DFT results

When a Ga atom (bonded to 3 O and 1 H; to 4 O without the defect; 1.80 Å from the defect) at an O vacancy holding two H (charge +2; as one H on metal and a hydroxyl; the missing O was bonded to 2 Ga and 1 Zn; nearest metals Ga at 1.9 Å, Ga at 1.9 Å, Ga at 3.5 Å, Zn at 3.8 Å and Ga at 3.8 Å) in amorphous gallium-zinc oxide (1:1 Ga:Zn) is calculated with LAK on r2SCAN geometries (remark: such values missed their lab check; a learned potential made the glass; includes a lasting rearrangement of the glass), the ⁷¹Ga QCC (C_Q) is 24.6 MHz.
When the aqueous cleavage of the Si-O bond of SiF3-OTi(OH)3 (a cluster model of a silicate of Ti) by F⁻ (3 further explicit waters, etchant at 1 mol/L, an alternative to the lowest path found, associative path) is calculated with LC-ωPBE-D3(BJ)/SMD//B3LYP-D4 (remark: this method missed its lab check; the metal has fewer neighbors than in many solids, so may react far more easily than its film; the metal may hold too few waters; forms with a further bridge, which can be much lower, were left out), the Gibbs energy of activation at 25 °C taken as the largest increase from the reactants or any preceding minimum is 52.5 kJ mol⁻¹.
When a single NbOI₂-type layer of NbOFCl placed with F at the top and Cl at the bottom (relaxed from a polar initial structure) is calculated with PBEsol (remark: the same calculation in r2SCAN+rVV10 missed its lab check; another form is lower than the polar one), the metal off-centring along the M–O chain axis is 0.087 Å.
When lead on the zinc site in zincblende SeZn (space group F-43m, cubic) (spin magnetic moments of 1 and 0 μB in charge states +1 and 0, respectively) is calculated with r2SCAN, the generalized coordinate change ΔQ, charge states +1/0 is 2.19 amu^½ Å and the largest atomic displacement between the +1 and 0 charge states is 0.10 Å.
We ran TASK on V_O near the HfO₂/GaN(0001) interface (1.5 Å deep in a-HfO₂ on N-face GaN (000-1), interface 2, 3 Hf neighbours) (remark: one site in one model; one charge is only metastable; the glass itself may hold the carrier; the same calculation in HSE06 missed its lab check) and found that its E(-1/-2) − E_V, with E_V of GaN is 3.78 eV.
We ran HSE06 on a Ge vacancy near the interface of HfO2 on Ge(001) (0.5 Å into the Ge from interface 1, the upper (001) face of Ge against HfO2, at a site bonded to 2 Ge + 2 O) (remark: one site in one model; this method missed its lab check) and found that its Fermi-contact term A_iso for Ge-73, atom of highest spin density, q = -3 is -172.7 MHz.
When Al GB diffusion, Σ13 (431)[-111] symmetric tilt boundary in bcc Mo is calculated with r2SCAN (remark: this method missed its lab check), the energy of the segregated solute minus that at its most stable site in bulk Mo is -0.15 eV.
We ran r2SCAN+rVV10 on one strontium atom on an unsupported 1T-phase HfS₂ monolayer with one sulfur vacancy on the upper side (adatom site after deposition from below) and found that its Bader charge on the Sr atom is 1.57 e, its site-projected moment of Sr (Hirshfeld scheme) is 0.04 μ_B, its total magnetisation is 2 μ_B and its minimum Sr–S separation is 2.75 Å.